Simulation summary

Task: estimate the r2SCAN meta-GGA result for monoclinic InNbO$_4$.
Answer: distance to the next valence band 0.01 eV

Task: estimate the r2SCAN meta-GGA result for K$_2$UTiS$_6$ (space group Cm).
Answer: distance to the next valence band 0.05 eV